First-principles data

formula & case & theory & remark & result \\
\hline
the reaction CH2C* → CH2* + C* on Si-terminated C54-TiSi2(111) & - & harmonic transition-state theory on optB88-vdW//rev-vdW-DF2 & the same calculation in rev-vdW-DF2 missed its lab check on barriers; the surface itself rearranges & log10 of the backward rate constant in s⁻¹ (300 °C, per site at unit coverages) 2.6 \\
gas-phase reaction SiF3(StBu) → SiF3(SH) + Me2C=CH2 & - & transition-state theory on ωB97M(2)//PBE0-D3(BJ) & not checked against measurements & log10 of the high-pressure rate constant in s⁻¹ (200 °C) -7.5; log10 of the high-pressure rate constant in s⁻¹ (300 °C) -3.7; log10 of the high-pressure rate constant in s⁻¹ (400 °C) -1.1 \\
vacant Ta site on the Si/Ta-terminated (101) facet of Ta2Si (structure type CuAl2) & ideal cut, lowest-energy termination & PBEsol + transition-state theory with r2SCAN vibrations & the same calculation in r2SCAN missed its lab check on pure metals' adatoms; this ideal face wouldn't be stable in equilibrium & log10 of the defect's own diffusion coefficient in cm²/s at 300 °C (along [-1-11]) -24.0; log10 of the surface mass-transport diffusivity δD in cm³/s at 100 °C (along [-1-11], stoichiometric crystal) -47.8; log10 of the surface mass-transport diffusivity δD in cm³/s at 300 °C (along [-1-11], stoichiometric crystal) -34.9; log10 of the surface mass-transport diffusivity δD in cm³/s at 400 °C (along [-1-11], stoichiometric crystal) -31.3 \\
Al(C2H5)2* + TiI4* → Al(C2H5)2I* + TiI3* on Al3Ti(110) (Al termination) & - & RPBE//rev-vdW-DF2 & the saddle is only one stage's, and another may be higher; DFT didn't follow the whole path & activation barrier from the separately adsorbed reactants 0.44 eV \\
the aqueous conversion of [MoO2(C9H6NO)(OH)(H2O)] (distorted octahedral, singlet, ligand bound by 1 phenolic O and 1 ring N) to [MoO2(C9H6NO)(OH)] (trigonal bipyramidal, singlet, ligand bound by 1 phenolic O and 1 ring N) & balanced by liquid water; ligand, in any protonation state: 8-hydroxyquinolinate & r2SCAN-D4/SMD//B3LYP-D4 with no outer waters & not checked against measurements & standard Gibbs energy change at 25 °C 5.1 kJ/mol \\
gas-phase reaction ZrCl3 → ZrCl2 + Cl & - & r2SCAN+rVV10//PBE0-D3(BJ) & not checked against measurements; a ground state's spin is unsure & reaction enthalpy at 298 K 514.4 kJ/mol \\
interstitial F in amorphous In-Ga-Zn oxide (In:Ga:Zn = 3:1:1) & at a site where it rests at charge -1 as a fluoride ion, with F bonded to In at 2.23 Å, In at 2.35 Å, In at 2.53 Å, Fermi level at the conduction band minimum, against ½F2 & DFT (r2SCAN) & a learned potential made the glass; not checked against measurements; one site in one model & formation energy (charge -1) -3.05 eV \\
CF2 on bare hex-La2O3(0001) & coverage 0.83 per nm², reacted: split into CO (with O from the surface, on La) and 2 × F (on La), 2 C-F bonds opened & rev-vdW-DF2//r2SCAN+rVV10 & not checked against measurements; other products may be lower & reactive adsorption energy from the gas (negative if exothermic) -4.26 eV \\
the gas-phase dissociation WF5(OSiMe3)⁺ → WF4(OSiMe3)⁺ + F & - & ωB97M-V//ωB97X-D3(BJ) & not checked against measurements & dissociation energy at 0 K 2.36 eV \\
SiMe3(NHSiMe3) adsorbed on 4H-SiC(0001), with one OH on each top Si atom & coverage 0.56 per nm², intact & HSE06-D3//r2SCAN+rVV10 & not checked against measurements; an idealized termination & adsorption energy (negative if bound) -0.63 eV \\
interstitial hydrogen near the 4H-SiC(0001)/Al2O3 interface & 4.9 Å into the amorphous Al2O3 from interface 1, the Si face, (0001), of 4H-SiC against Al2O3, bonded to 1 O at charge +1, bonded to 2 Al at charge -1 & hybrid DFT (HSE06) & one site in one model; a metastable level; its depth differs with its charge; this method missed its lab check & transition level above valence band of 4H-SiC (0/-1) 0.19 eV; transition level below conduction band of 4H-SiC (0/-1) 2.94 eV; transition level above valence band of amorphous Al2O3 (0/-1) 2.26 eV; transition level below conduction band of amorphous Al2O3 (0/-1) 3.18 eV \\
Mo at the coincidence interface of Ru(0001) with β-Si3N4(0001) & one solute atom per 1.58 nm², matched at 25:3 surface cells, rotated by 30°, Si3N4 strained by 2.6% and 2.6% & RPBE & the same calculation in r2SCAN missed its lab check; an idealized interface, with no sites tried inside the Si3N4 & Rice-Wang change in the work of separation per solute atom (negative if embrittling) (solute on the Ru fracture surface) 0.07 eV \\
Si0.5Ge0.5(100)-2×1 capped with one H per dimer atom & etch step (*Ge)2(*SiH)GeH + H2O(g) → (*Ge)2(*SiH)Ge(OH) + H2(g) (H2O replacing H), 1.22 nm² cell & r2SCAN+rVV10 & one random arrangement of the alloy & zero-point correction to the activation barrier (from the adsorbed state) -0.08 eV; zero-point correction to the transition-state energy (relative to the separated reactants) -0.03 eV; zero-point correction to the adsorption energy before reaction 0.05 eV; zero-point correction to the reaction energy (from the separated reactants to the separated products) -0.15 eV \\
the reactant complex of the gas-phase ligand exchange ScBr3 + Al(CH3)3 → Sc(CH3)Br2 + Al(CH3)2Br & singlet & ωB97M-V//ωB97X-D3(BJ) & not checked against measurements & enthalpy at 298 K relative to the separated reactants -81.6 kJ/mol \\
cubic strontium titanate & Si_{Sr} & hybrid DFT (HSE06) & the perfect host is probably unstable at 0 K & distance from the Si atom to its nearest neighbour, O (charge +2) 1.63 Å; displacement of the Si atom from the lattice site (charge +2) 1.34 Å; distance from the Si atom to its nearest neighbour, O (charge 0) 1.81 Å; displacement of the Si atom from the lattice site (charge 0) 0.93 Å \\
gas-phase reaction SnMe(NH2)3 → Sn(NH2)3 + Me & - & PBE0-D3(BJ) & - & Sn-C distance to the leaving ligand in the reactant 2.133 Å; total Wiberg-Mayer bond order to the leaving ligand 0.84; relaxed force constant of the bond that breaks 219 N/m; Bader charge on the leaving ligand in the reactant -0.36 e; electronic dissociation energy to unrelaxed fragments 325 kJ/mol \\